Computed values

At the binary-encounter-Bethe (BEB) theory on Hartree-Fock orbitals with an ωB97M-V threshold level, gaseous SiMeF3 (name: trifluoro(methyl)silane) (remark: this method missed its lab check) shows a peak total electron-impact ionization cross section of 7.43 Å².
According to harmonic transition-state theory on RPBE//rev-vdW-DF2, the step Ru(acac)2(CO)₂* → Ru(CH₃C(O)CHC(CH₂)O)(acac)(CO)₂* + H* on the (101̄5) face of ruthenium precovered by 5.9 O atoms per nm² (1.69 nm² cell, acac: acetylacetonate) (remark: the layer rearranges into a higher form than its reference, and a lower one may exist; the search may have missed a lower arrangement of the layer; may be too fast, as any rise to the separated fragments isn't counted; the reactant is unbound in this method, so this means little) has a log10 of the forward rate constant in s⁻¹ (200 °C) of 0.4, a log10 of the forward rate constant in s⁻¹ (300 °C) of 2.6 and a log10 of the forward rate constant in s⁻¹ (400 °C) of 4.1.
According to r2SCAN molecular dynamics, the recoil ejection of SiBr from the surface of hydrogen-terminated silicon (111) surface (one H per topmost atom) after replacing 7.8 hydrogen atoms per square nanometer with bromine (individual trajectory after a 16.16 eV surface-normal kick toward the vacuum on SiBr as a whole, linked to the slab by 3 Si–Si bonds, its Si located 2.23 Å below the uppermost atom, 1.15 nm² cell at 0 K) has a kinetic energy of the SiBr along the normal (at 81.03 fs) of 7.29 eV, a kinetic energy of the SiBr along the normal (at 95.47 fs) of 6.84 eV and a kinetic energy of the SiBr along the normal (at 110.36 fs) of 6.58 eV.
At the RPBE level, an O vacancy near the a-HfO₂/monolayer-WSe₂ interface (6.3 Å into the amorphous HfO2 from interface 1, total charge 0, reaction: among the atoms of the O vacancy + H2, a step that breaks Hf-O, Hf-O, Hf-O and Hf-H and forms Hf-H and Hf-O) (remark: one path at one site in one model; the H2 is bound to the site; not checked against measurements) shows an energy of the final state relative to the neutral site alone and H2 in the gas of -0.77 eV.
At the r2SCAN+rVV10 level, the band of the antisymmetric Mo-O stretch of O bonded to La and Mo (2 modes per cell) at the reacting site after the step MoO2Cl2 → MoO2Cl* + Cl* on clean (0001) facet of hexagonal La₂O₃ (1.2 nm² per periodic cell) (remark: such values missed their lab check in r2SCAN+rVV10; the product may have lower forms) shows a harmonic wavenumber of the band's lowest mode of 834 cm-1 and a harmonic wavenumber of the band's highest mode of 842 cm-1.
At the r2SCAN+rVV10 on rescaled r2SCAN geometries level, H migration by the interstitial mechanism in NbB2 (P6/mmm) (remark: not checked against measurements; the real crystal is probably full of vacancies, unlike this ideal one) shows a migration barrier for diffusion within the (001) plane (without zero-point energy) of 0.39 eV and a migration barrier for diffusion within the (001) plane (with zero-point energy from r2SCAN) of 0.37 eV.
At the ωB97M-V//ωB97X-D3(BJ) level, the homogeneous gas-phase protolytic reaction between InF₃ and HBr producing InBrF₂ and HF shows a reaction enthalpy at 298 K of -79.2 kJ/mol, a Gibbs energy of reaction at 100 °C and 1 bar of -80.5 kJ/mol, a Gibbs energy of reaction at 200 °C and 1 bar of -80.7 kJ/mol, a Gibbs energy of reaction at 300 °C and 1 bar of -80.9 kJ/mol and a Gibbs energy of reaction at 400 °C and 1 bar of -81.2 kJ/mol.
According to r2SCAN+rVV10 on rev-vdW-DF2 geometries, an ordered monolayer of the alcohol C10H5F17O (R-OH → RO* + ½ H2, R = 1H,1H,2H,2H-perfluorodecyl) on bare TiN(100) (remark: not checked against measurements; a small difference, which magnifies errors) has a reaction energy per added molecule (on going from 2.80 to 3.20 per nm², negative if favourable) of -3.2 eV and a reaction energy per added molecule (on going from 3.20 to 3.74 per nm², negative if favourable) of -2.1 eV.
According to PBEsol ΔSCF on r2SCAN+rVV10 geometries, a C atom (in C2H5O2; bonded to H, 2 O and C) of reacted acetic acid (turned into C2H5O2 (with H from the slab, on Si)) on low (α) cristobalite SiO₂(101) with 4.9 Si-H per nm² (adsorbed at a surface density of 0.61 × 10¹⁴ per cm²) (remark: its lab check passed, but had no case like this; other products may be lower) has a core-level C 1s binding energy (from the vacuum level of the adsorbate-free surface, calibrated to one measured line) of 293.49 eV.
At the HISS level, an Al-for-Si substitution (Al(Si)) in 4H-SiC (No. 186) (at the h site of Si, total magnetic moment 1 μ_B for q = 0 and 0 μ_B for q = -1) (remark: from an extrapolated curve; such values missed their lab check) shows a relaxation energy (charge 0, from the geometry of charge -1) of 0.39 eV and a Huang Rhys factor (charge 0, from the geometry of charge -1) of 6.1.
According to CCSD(T)//ωB97X-D3(BJ), the gas-phase dissociative ionization e⁻ + SbCl2(NEt2) → SbCl2⁺ + NEt2 + 2 e⁻ (remark: not checked against measurements) has a thermochemical threshold energy at 0 K of 10.76 eV.
At the LAK on r2SCAN geometries level, the nearest metal to an H on metal at an O vacancy holding one H (charge +1) in amorphous In-Ga-Zn oxide (In:Ga:Zn = 5:1:3) (remark: such values missed their lab check; a learned potential made the glass) shows a size of the quadrupole coupling C_Q of ⁷¹Ga (mean over 5 sites where that is Ga) of 16.5 MHz, a size of the quadrupole coupling C_Q of ⁷¹Ga (lowest of 5 sites where that is Ga) of 6.7 MHz, a size of the quadrupole coupling C_Q of ⁷¹Ga (highest of 5 sites where that is Ga) of 22.1 MHz and a scatter (1σ) of the size of the quadrupole coupling C_Q of ⁷¹Ga (over 5 sites where that is Ga) of 6.1 MHz.
At the r2SCAN ΔSCF on r2SCAN+rVV10 geometries level, a C atom (bonded to O and 2 C, and to 2 Ta of the surface) of intact adsorbed acetylacetone (enol) on adsorbate-free Ta (110) facet (adsorbed at a surface density of 0.81 × 10¹⁴ per cm²) (remark: its lab check passed, but had no case like this) shows a core-level C 1s binding energy (from the Fermi level, calibrated to one measured line) of 285.74 eV.
According to ωB97M-V/SMD//B3LYP-D4, the reaction in which HF₂⁻, accompanied by NH₄⁺, splits the Si–N bond of the silicon nitride model fragment Si(NH₂)(OH)₂-NH₂ in an aqueous medium (reactants plus 3 explicit H2O, preformed etchant complex conc. 1 M, associative mechanism) (remark: this method missed its lab check) has an electronic energy of the reactant complex relative to the separated reactants of -71.2 kJ/mol, an electronic energy of the first transition state relative to the separated reactants (Si-F forms) of -53.7 kJ/mol, an electronic energy of the intermediate relative to the separated reactants (adduct) of -118.4 kJ/mol, an electronic energy of the second transition state relative to the separated reactants (Si-N breaks) of -87.6 kJ/mol and an electronic energy of the product complex relative to the separated reactants of -114.7 kJ/mol.
At the HSE level, a F-for-O substitution adjacent to a Zr-for-Hf substitution (F(O)–Zr(Hf)) in monoclinic HfO₂ (charge-state-specific ground-state geometry) (remark: the supercell may bias an open shell's anisotropy; its two charges lie on unlike sites or axes; not checked against measurements) shows a transition level above the valence band top at a hydrostatic volume change of -1.5% (+1/0) of 5.245 eV, a transition level above the valence band top at a hydrostatic volume change of +1.5% (+1/0) of 5.155 eV, a transition level above the valence band top at -2% biaxial strain in the (001) plane (+1/0) of 5.295 eV, a transition level above the valence band top at +2% biaxial strain in the (001) plane (+1/0) of 5.118 eV, a transition level above the valence band top at -1% strain under uniaxial stress along [100] (+1/0) of 5.247 eV and a transition level above the valence band top at +1% strain under uniaxial stress along [100] (+1/0) of 5.134 eV.
According to r2SCAN ΔSCF on r2SCAN+rVV10 geometries, a surface Al atom (bonded to 3 N, and to F of the adsorbate; 0.1 Å below the adsorbate-free surface's top heavy atom) beside intact adsorbed hexafluorobutadiene on bare AlN(101̄0) surface (adsorbed at a surface density of 1.08 × 10¹⁴ per cm²) (remark: its lab check passed, but had no case like this; at best metastable, as a reacted form is lower) has a core-level Al 2p3/2 binding-energy shift (relative to the substrate's own line) of 0.76 eV, an initial-state part of the Al 2p3/2 shift (relative to the substrate's own line) of 0.51 eV and a final-state (screening) part of the Al 2p3/2 shift (relative to the substrate's own line) of 0.25 eV.
According to r2SCAN+rVV10, an O atom (bonded to C, and to Ge of the surface) of intact adsorbed CF3COOH on bare Ge(100), with buckled dimers (p(2×2)) (coverage 0.78 per nm²) has a bond length O-C of 1.38 Å, a bond length O-Ge (to the surface) of 1.89 Å and a height above the adsorbate-free surface's top heavy atom of 1.2 Å.
At the HSE06 on r2SCAN geometries level, a Ga atom (bonded to 4 O at 1.82 to 1.89 Å) in amorphous oxide with a metal composition of In:Ga:Zn = 2:1:3 (melt-quench model no. 6, without defects) (remark: such values missed their lab check; a learned potential made the glass) shows a quadrupole coupling C_Q of ⁷¹Ga of 15.0 MHz.
According to r²SCAN, Cd on Si's site in TaSi2 (P6222) (rich limits set by the pure elements or spontaneous vacancies, ignoring other compounds) (remark: not checked against measurements) has a solution energy (Ta-rich, Cd from bulk Cd) of 1.45 eV and a solution energy (Si-rich, Cd from bulk Cd) of 2.14 eV.
According to RPBE, an adsorbed Ta monomer at a type-B step (triangular microfacet) on Os(0001) (remark: the same calculation in r2SCAN+rVV10 missed its lab check on barriers) has a hopping barrier on the upper terrace of 0.598 eV, a hopping barrier along the step's foot of 0.856 eV, a barrier for descending the step by a hop, from its upper edge of 1.054 eV, a Ehrlich-Schwoebel barrier by a hop (descent saddle less terrace saddle) of 0.625 eV, a barrier for descending the step by exchange, from its upper edge of 1.071 eV and a Ehrlich-Schwoebel barrier by exchange (descent saddle less terrace saddle) of 0.642 eV.
According to DD-PBE0 on HSE06 geometries, an Au-for-Zr substitution (Au(Zr)) in monoclinic ZrO₂ (charge 0, spin 1/2, about C1 symmetry, nucleus: Au with 4 O at 1.94 to 2.01 Å, part of the defect, 3.03 Å from the atom with the most spin) (remark: transition-metal guests' couplings missed their lab check; this charge is never the stable one) has an isotropic ¹⁹⁷Au hyperfine coupling a of 2.14 MHz and an axial ¹⁹⁷Au hyperfine coupling b (A∥ = a + 2b) of 0.47 MHz.
According to r²SCAN, an O-for-As substitution adjacent to a vacancy on the Al sublattice (O(As)–V(Al)) in AlAs (charge-state-specific ground-state geometry) (remark: the spin is unsure; not checked against measurements) has a relaxation volume (charge 0) of -30.4 Å³, a slope of the formation energy with tensile biaxial strain in the (001) plane (charge 0) of 151 meV/%, a slope of the formation energy with tensile strain under uniaxial stress along [110] (charge 0, minimum over orientations) of 17 meV/% and a slope of the formation energy with tensile strain under uniaxial stress along [110] (charge 0, maximum over orientations) of 132 meV/%.
At the LAK on r2SCAN geometries level, Ga-site-doped GaAs (F-43m) with 3.4×10²⁰ Hf atoms per cm³ (1.56% of that sublattice) (periodic dopants in charge state q = 0, undoped lattice parameters from r2SCAN, w/o SOC) (remark: not checked against measurements) shows a band velocity relative to the undoped band's (corrected for the array's band folding, conduction band, at the level that one electron per dopant would reach) of 0.89, a spectral weight kept by the unfolded band (conduction band, at the level that one electron per dopant would reach) of 88 %, a share of the band on Hf (conduction band, at the level that one electron per dopant would reach) of 6.6 % and a share of the band on the replaced atom before doping (conduction band, at the level that one electron per dopant would reach) of 0.9 %.
At the rev-vdW-DF2 level, atomic phosphorus occupying a subsurface interstice of the stepped Rh(211) facet (P in its lowest-energy position at 2.15–4.3 Å depth, 1.4 atoms nm⁻²) (remark: a host atom moved far off its site; metastable, as a structure with a displaced host atom lies lower) shows a height of P above the clean surface's top atoms of -4.38 Å, a distance from P to the nearest Rh of 2.17 Å and a Bader charge of P of 0.27 e.